Simulation summary

With r²SCAN+rVV10, we obtain for monoclinic CdAg₂SiTeSe₃ (space group Cm) a volume of 27 Å³ per atom. Calculations on the (0001) surface of δ-Pd2Al3 (space group P-3m1) with DFT-r2SCAN yield a work function of 4.4 eV. With DFT-HSE06, we obtain for BaNpO4 (space group Pbcm) a theoretical band gap of 3.9 eV. Calculations on the (011) surface of monoclinic Ir₃Si₅ (space group P2₁/c) with DFT-r2SCAN yield a surface energy of 1.8 J/m². Calculations on the (2-1-13) surface of Ti8Sb (space group R-3) with DFT-r2SCAN yield a work function of 3.9 eV. Calculations on rhombohedral HfY₄N₄ (space group R3̄m) with DFT-r2SCAN yield an elongation of the equilibrium shape of 1, a flatness of the equilibrium shape of 1.12, a share of the equilibrium shape on its main form of face of 74 %, a mean surface energy of the equilibrium shape of 1.118 J/m², a formation energy of a 5 nm particle of -1.547 eV per atom and a sphericity of the equilibrium shape of 0.85. With DFT-r2SCAN, we obtain for the (011) surface of orthorhombic AlHf₃C (space group Cmcm) a surface energy of 2.1 J/m². Calculations on Ag8Al7BO16 (space group P1) with r²SCANh yield a theoretical band gap of 2.1 eV. With a search for hops corrected in HSE06 (with a learned potential, which alone relaxed some or all structures), we obtain for Lu₃Ga₅O₁₂ garnet a migration barrier for interstitial Cu along the easiest path, by HSE06 of 0.393 eV. With DFT-PBEsol, we obtain for the (101̄2) surface of hexagonal Hf₃GaN₂ (space group P6₃/mmc) a surface energy of 2.0 J/m². Calculations on orthorhombic TaKB₂O₆ (space group Pmn2₁) with DFT-HSE06 yield a theoretical band gap of 5.3 eV. With DFT-r2SCAN, we obtain for tetragonal Al₅Co₆Fe (space group P4/mmm) a net magnetic moment of 0.0 μB per atom. Calculations on monoclinic Sc₁₅BiSr₁₆O₄₀ (space group Cm) with DFT-r2SCAN yield a theoretical band gap of 3.3 eV. With DFT-r2SCAN, we obtain for monoclinic CdAg₂SiTeS₃ (space group Cm) a density of 4.98 g/cm³, an energy above competing phases of 72 meV/atom and a cohesive energy of 3.28 eV/atom. Calculations on hafnium tin carbide MAX phase (space group P6₃/mmc) with DFT-r2SCAN yield a formation energy of -0.8 eV per atom. With DFT-r2SCAN, we obtain for cubic Sn₄Ni₄Ca₃ (space group I4̄3m) a shear modulus of 27 GPa and a Young's modulus of 74 GPa.